Within vdW-DF3-opt2, Rb<sub>2</sub>Zn<sub>2</sub>O<sub>3</sub> (No. 14) is found to have a formation enthalpy of -1.46 eV per atom.